Calculated properties

An O atom (bonded to 3 In and 1 Ga; 2.88 Å from the defect) at interstitial H (charge -1; as H on metal; nearest metals Zn at 1.6 Å, In at 1.9 Å, Ga at 2.8 Å, In at 2.9 Å and Ga at 3.0 Å) in amorphous indium gallium zinc oxide with an atomic ratio of In:Ga:Zn = 4:1:1 was studied in DFT-r2SCAN (remark: such values missed their lab check; a learned potential made the glass; usually not the lowest form at this charge; includes a lasting rearrangement of the glass), where its ¹⁷O NMR quadrupolar coupling parameter C_Q equals 3.59 MHz and its electric-field-gradient (EFG) asymmetry η equals 0.47.
Within G0W0@ωB97X-D3(BJ)//ωB97X-D3(BJ), gaseous Cr(PF3)2 (name: bis(trifluorophosphine)chromium) (remark: not checked against measurements) is found to have an IE of occupied level 7, numbered from the top with degenerate levels merged of 12.4 eV, an IE of occupied level 8, numbered from the top with degenerate levels merged of 13.2 eV, an IE of occupied level 9, numbered from the top with degenerate levels merged of 15.2 eV, an IE of occupied level 10, numbered from the top with degenerate levels merged of 15.5 eV, an IE of occupied level 11, numbered from the top with degenerate levels merged of 15.9 eV and an IE of occupied level 12, numbered from the top with degenerate levels merged of 16.8 eV.